Simulation summary

- amorphous In-Ga-Zn oxide (In:Ga:Zn = 3:1:2), Ga atom (bonded to 4 O; 3.01 Å from the defect) at an O vacancy holding two H (charge 0; as two H on metals; the missing O was bonded to 4 In; nearest metals In at 1.9 Å, In at 2.2 Å, In at 2.4 Å, In at 2.4 Å and Ga at 3.4 Å): LAK on r2SCAN geometries (remark: such values missed their lab check; a learned potential made the glass) ⁷¹Ga C_Q 11.4 MHz
- Si(111) surface with each topmost Si atom capped by a single CH3, etch step (*Si)3Si(CH3) + H2O(g) + H2O(g) → (*Si)3Si(OH) + CH4(g) + H2O(g) (H2O replacing CH3, with a second H2O as the proton's relay), 1.15 nm² supercell: transition-state theory on HSE06-D3(BJ)//r2SCAN+rVV10 with a ωB97M-V cluster correction (remark: r2SCAN+rVV10 missed its lab check on barriers) log10(k/s⁻¹) for barrier crossing from the adsorbed state at 25 °C -49.3, log10(k/s⁻¹) for barrier crossing from the adsorbed state at 250 °C -24.7, log10(k/s⁻¹) for barrier crossing from the adsorbed state at 600 °C -11.8
- hydroxylated (101) face of α-cristobalite (SiO2) bearing 4.9 Q³ silanols per nm², etch step (*CH2)(*O)2SiF + HF(g) + H2O(g) → (*CH2)(*O)SiF2 + *OH + H2O(g) (HF breaking the Si-O back bond, with H2O as the proton's relay; CH2 in place of one of the site's O neighbours), 1.63 nm² supercell: r2SCAN+rVV10 Si-F distance at the transition state (a bond that the reaction forms) 1.76 Å, O-H distance at the transition state (a bond that the reaction forms, shorter of two) 1.01 Å, O-H distance at the transition state (a bond that the reaction forms, longer of two) 1.76 Å, scissile F–H bond length in the transition structure 1.54 Å, scissile O–H bond length in the transition structure 1.01 Å, scissile Si–O bond length in the transition structure 1.77 Å
- short-circuited Mo(110)/Hf0.5Zr0.5O2(001)/Mo(110) capacitor with a polar Pca2_1 film, 8 cation planes thick, ordered alloy, bcc Mo strained to fit the film, abrupt single-domain model, polarization counted from cubic fluorite, with Ti in place of all the outermost cations at its top interface, polarized away from the top interface: LDA on r2SCAN+rVV10 geometries (remark: the same calculation in HSE06 missed its lab check) n-type SBH (polarization away from the interface) 1.06 eV, E_C − E_F at the interface that the polarisation points towards 1.21 eV, depth of the valence-band maximum below the electrode Fermi level (P away from the interface) 2.93 eV, Φ_p (P pointing toward the interface) 2.78 eV
- amorphous InGaZnO_x (In/Ga/Zn molar ratio 2/1/2), O atom (bonded to 1 In, 2 Ga and 1 Zn; 3.40 Å from the defect) at an O vacancy holding one H (charge +1; as H on metal; the missing O was bonded to 2 In, 1 Ga and 1 Zn; nearest metals Zn at 1.9 Å, In at 2.2 Å, Ga at 2.4 Å, In at 2.6 Å and Zn at 3.1 Å): r2SCAN (remark: such values missed their lab check; a learned potential made the glass) nuclear quadrupole coupling constant C_Q of ¹⁷O -3.36 MHz, quadrupolar asymmetry parameter η_Q 0.43
- gas-phase reaction Si(NMe2)3(O2CH) → SiH(NMe2)3 + CO2: r2SCAN-D4//PBE0-D3(BJ) (remark: not checked against measurements) ΔH‡ (298 K), one step 202.9 kJ mol⁻¹
- InGaZnO4 with an amorphous structure, In atom (bonded to 4 O at 2.03 to 2.09 Å), quenched structure 5, no defects: LAK on r2SCAN geometries (remark: such values missed their lab check, which had only other elements; a learned potential made the glass) ¹¹⁵In quadrupolar coupling constant C_Q 223 MHz
- an isolated pair of neutral Ag and Sn atoms, lowest electronic state found, head-on collision, by centre-of-mass energy: scalar-relativistic LDA (remark: not checked against measurements) apsis of the collision at 1000 eV 0.715 Å, apsis of the collision at 3000 eV 0.517 Å
- polar orthorhombic Pca2₁ Hf0.5Zr0.5O2 with Si on an Hf site paired with a vacant O site at the 180° domain wall on (010), opposite sign of tetragonal distortion in the two domains, no polar-layer offset, local Pbca structure, cations layered along [001], defect of charge 0 at fractional coordinates (0, 0, 0) and (0.25, -0.25, -0.25) of the paraelectric parent, 3-coordinated oxygen site, wall area 53 Å² per defect, oxygen crosses the cation plane as the wall moves: PBEsol on r2SCAN+rVV10 geometries (remark: not checked against measurements; the defect partly reverses its neighbours; a lower path may be missing; an upper bound) domain-wall step barrier through the defect, easier direction 0.338 eV, energy barrier for the domain wall to step through the defect in the harder direction 0.856 eV, overall activation energy for the domain wall to cross the defect, easier direction 1.492 eV, overall barrier to wall passage through the defect, higher-barrier direction 1.542 eV
- hydroxylated (1-102) surface of α-Al2O3 with OH coverages of 4.1 nm⁻² (terminal) and 4.1 nm⁻² (bridging), surface Al atom (bonded to 5 O, and to Cl of the adsorbate; 1.7 Å below the adsorbate-free surface's top heavy atom; one of 2 alike) beside the adsorbed product of the step O-H* + HfCl4 → O-HfCl3* + HCl, adsorbed at a surface density of 0.82 × 10¹⁴ per cm²: r2SCAN ΔSCF on r2SCAN+rVV10 geometries (remark: its lab check passed, but had no case like this; the product may have lower forms) XPS chemical shift of Al 2p3/2 from the substrate component 0.15 eV, Al 2p3/2 core-level shift excluding final-state screening, relative to the same line of the substrate 0.14 eV, Al 2p3/2 XPS shift due to final-state effects, measured from the substrate's own peak 0.01 eV
- AlB2-type ZrB2, relaxed using the r2SCAN functional: PBEsol + Boltzmann transport with a constant mean free path (remark: not checked against measurements) orbital contribution to the transverse MR ratio (3-axis avg., B·λ = 100 T·nm) 2.0 %, orbital contribution to the transverse MR ratio (3-axis avg., B·λ = 1000 T·nm) 80 %, orbital contribution to the longitudinal magnetoresistance at Bλ = 100 T nm, averaged over x, y and z 1.7 %, orbital contribution to the longitudinal magnetoresistance at Bλ = 1000 T nm, averaged over x, y and z 44 %
- rutile TiO2, H_{i}-H_{i}, charge +1, spin 1/2, about C1 symmetry, nucleus: Ti with 6 O at 1.87 to 2.03 Å, 2.87 Å from the atom with the most spin: r2SCAN on HSE06 geometries (remark: hardly checked against measurements for such a metal; this charge is never the stable one; much of the isotropic part may be the PAW potential's error; the orbital term is left out, and may be large; in a test radical the isotropic part was over 25% off the all-electron value) isotropic hyperfine parameter a for ⁴⁷Ti 1.37 MHz
- amorphous Si3N4, surface groups: 4.3 NH2/nm² + 4.3 NH/nm², reaction N-H* + MoOF4 → N-MoOF3* + HF at a full inhibitor layer of acetylacetone (enol) (bound by Hacac + NH2* → C5H7O2* + NH3; 3.4 per nm²), 10 Pa gas pressure, 1.16 nm² cell: transition-state theory on r2SCAN+rVV10 (remark: not checked against measurements; from a constrained structure, not a true saddle; its edge-sharing tetrahedra may be unusually reactive; one patch of a glass that a learned potential made; the slab has a lower form; with estimated vibrations) log10 of the net turnover frequency in s⁻¹ at 250 °C, neglecting competing reactions -4.6, log10 of the net turnover frequency in s⁻¹ at 400 °C, neglecting competing reactions -3.1, log10 of the net turnover frequency in s⁻¹ at 550 °C, neglecting competing reactions -2.3
- orthorhombic NiSi (Pnma, orthorhombic), Nb_{Si}: PBEsol (remark: not checked against measurements) formation energy relative to the most stable Nb site in the extreme Ni-rich limit, where a native defect has zero formation energy 0.00 eV, formation energy relative to the most stable Nb site in the extreme Si-rich limit, where a native defect has zero formation energy 2.85 eV, formation energy above that of the most favorable Nb site, for chemical potentials at the middle of their allowed range 0.78 eV
- surface reaction CHCC(ad) → CH(ad) + C2(ad) on Si-terminated CoSi2(111) after deposition of 16.1 Si atoms/nm², 1.12 nm² surface supercell: harmonic transition-state theory on rev-vdW-DF2 (remark: this method missed its lab check on clean surfaces' barriers; the barrier may be too high, as the path starts above the reactants' lowest state; the surface itself rearranges) log10 of the forward rate constant in s⁻¹ at 200 °C -12.6, log10 of the forward rate constant in s⁻¹ at 300 °C -8.2, log10 of the forward rate constant in s⁻¹ at 400 °C -5.1
- cubic GaAs (F-43m, cubic), manganese on the gallium sublattice at the Ga-core 30° Shockley partial dislocation, Burgers vector 1/6⟨112⟩, line along ⟨110⟩, glide plane (111), core structure: glide set, with its core atoms paired along the line, one defect per 16.0 Å of line: r2SCAN (remark: this method missed its lab check in Si) E_b to the dislocation (q = 0, E_b > 0 attractive) 0.47 eV
- reaction Ir(acac)(CO)2* → Ir(CH3C(O)CHC(CH2)O)(CO)2* + H* on Al/Ir-terminated IrAl(110), acac: acetylacetonate: optB88-vdW//rev-vdW-DF2 (remark: the same calculation in rev-vdW-DF2 missed its lab check) E_a from the adsorbed reactant 0.84 eV, TS energy vs. gas-phase reactant -1.84 eV
- C2H6* → 2 CH3* on Ir(111): harmonic transition-state theory on RPBE//rev-vdW-DF2 (remark: only an estimate, as no saddle converged; the reactant is unbound in this method, so this means little) log10 of the forward rate constant in s⁻¹ at 200 °C -12.3, log10 of the forward rate constant in s⁻¹ at 300 °C -8.4, log10 of the forward rate constant in s⁻¹ at 400 °C -5.6
- amorphous Ga-Zn-O with Ga:Zn = 1:1, Ga atom (bonded to 4 O; 3.24 Å from the defect) at an O vacancy (charge +2; the missing O was bonded to 1 Ga and 3 Zn; nearest metals Zn at 2.0 Å, Zn at 2.3 Å, Zn at 2.5 Å, Ga at 3.2 Å and Ga at 3.2 Å): r2SCAN (remark: not checked against measurements; a learned potential made the glass; includes a lasting rearrangement of the glass; without the cell's charged background, about 0.2 eV higher per unit of positive charge; with the core hole its sign may differ) initial-state Ga 1s core-level binding energy shift relative to the Ga average in the defect-free film 0.32 eV, change in the atom's initial-state Ga 1s binding energy on introducing the defect 0.57 eV
- single Mo adatom on Ru(0001) with Ir in a quarter of its top layer: r2SCAN+rVV10 (remark: this method missed its lab check on metal adatoms; the program warned about an electronic state; the added element's arrangement is assumed) adsorption energy relative to the free atom (negative = bound) -4.964 eV
- monoclinic AuAl (P21/m, monoclinic), Va_{Au}, lattice parameter β = 92 deg: PBEsol + transition-state theory with r2SCAN vibrations (remark: the same calculation in r2SCAN missed its lab check on diffusion in compounds; a lower path may exist) log10(D_defect,b / cm² s⁻¹) at 300 °C -9.7
- near-interface Si dangling-bond defect backed by one N and two C at nitrided SiO2 on 4H-SiC(11-20), 0.6 Å into the 4H-SiC from interface 1, total charge 0, reaction: Si-H + HCl → Si-Cl + H2: HSE06 (remark: one path at one site in one model; not checked against measurements) forward reaction barrier 0.71 eV, activation energy for the reverse reaction, E_a,r 1.68 eV, reaction energy -0.98 eV
- the reaction Cu(dmap)2* → Cu(CH3N(CH3)CH2CH(CH2)O)(dmap)* + H* on Al-terminated θ-CuAl2(001) precovered with 1.1 dmap per nm², 1.83 nm² cell, dmap: 1-dimethylamino-2-propoxide: rev-vdW-DF2 (remark: this method missed its lab check on clean surfaces' barriers; the surface itself rearranges) E_a from the adsorbed reactant 1.75 eV, TS energy vs. gas-phase reactant -2.54 eV
- gas-phase reaction Si(OCH3)3(CH2CH2CH3) + Si(OH)(CH3)(OSiH3)2 → Si(CH3)(OSiH3)2(OSi(OCH3)2(CH2CH2CH3)) + CH3OH, second reactant: a molecular model of a silanol beside a methyl; surface modeled: a low-k organosilicate: ωB97M-V//ωB97X-D3(BJ) (remark: not checked against measurements) ΔH‡ (298 K, singlet path, vs. separated reactants) 48.1 kJ mol⁻¹
- a rearranged form of hydroxylated hexagonal La2O3(0001), with OH, after adsorbing 0.8 HCl per nm², 1.20 nm² cell: r2SCAN+rVV10 valence-band maximum (VBM) of the upper half-slab on the absolute vacuum scale -5.66 eV, vacuum-referenced CBM projected on the upper half of the slab -1.41 eV
- an isolated pair of neutral Mn and Bi atoms, lowest electronic state found, head-on collision, by centre-of-mass energy: scalar-relativistic PBE0 (remark: not checked against measurements; lacks spin-orbit coupling, which matters here) apsis of the collision at 1 eV 2.082 Å, apsis of the collision at 3 eV 1.945 Å, apsis of the collision at 10 eV 1.717 Å, apsis of the collision at 30 eV 1.460 Å, apsis of the collision at 100 eV 1.167 Å, apsis of the collision at 300 eV 0.904 Å
- CH3CH2NHCH3(ads) → CH3CHNHCH3(ads) + H(ads) on the Rh(111) surface: r2SCAN+rVV10//rev-vdW-DF2 (remark: the same calculation in rev-vdW-DF2 missed its lab check; the slab's lower magnetic state isn't used) E_a from the adsorbed reactant 0.63 eV, TS energy vs. gas-phase reactant -1.03 eV
- peroxide defect formed by hole self-trapping (charge state +2) in amorphous In-Ga-Zn-O (In:Ga:Zn = 3:2:1), on atoms at most a few Å from an O site at the VB maximum, starting In–O bond distances 2.01/2.04/2.11 Å: r2SCAN (remark: a learned potential made the glass; not checked against measurements, and a related check on crystals missed; a single hole may be bound too weakly; one site in one model) effective correlation energy U -0.10 eV
- Mo(110), with half a layer of O in threefold hollows (2×1), surface Mo atom (bonded to H, O and 10 Mo; 1.2 Å below the adsorbate-free surface's top heavy atom) beside reacted imidazole (split into C3H3N2 (on Mo) and H (on Mo)), coverage 0.89 per nm²: r2SCAN on r2SCAN+rVV10 geometries (remark: other products may be lower) ground-state q_Bader(Mo) 0.46 e, Mo Bader charge (core-hole state, incl. hole charge) 0.00 e
- the gas-phase dissociation SiH2(PMe3) → SiH(PMe3) + H: B2GP-PLYP-D3(BJ)//ωB97X-D3(BJ) (remark: not checked against measurements) bond dissociation energy at 0 K 3.15 eV
- Sb-doped antipolar orthorhombic Pbca Hf0.5Zr0.5O2 with 12.5% Sb on the cation sites and 3.12% charge-compensating O vacancies on the O sites, zero pressure, one Hf14Zr14Sb4O62 SQS: r2SCAN+rVV10 effective coordination number of O 3.3, mean bond distance of O to its bonded neighbours 2.138 Å
- unpassivated clean GaSb(110) surface, reaction Mg (adatom) + Ga (top layer) → Mg (top layer) + Ga (adatom) (an adatom's exchange into the top layer), surface cell area 1.58 nm²: transition-state theory on RPBE//r2SCAN+rVV10 (remark: not checked against measurements) common logarithm of the reaction rate constant over the barrier (s⁻¹) at T = 400 °C 8.4, common logarithm of the reaction rate constant over the barrier (s⁻¹) at T = 550 °C 9.2, common logarithm of the reaction rate constant over the barrier (s⁻¹) at T = 700 °C 9.8